Computed values

Cu₃Co₃FeNb (space group #115) by WC -> density of states within about 0.2 eV of the Fermi level 0.606 states/eV per atom, spin polarisation near the Fermi level -62.27 %, largest spin moment on one atom 2.830 μB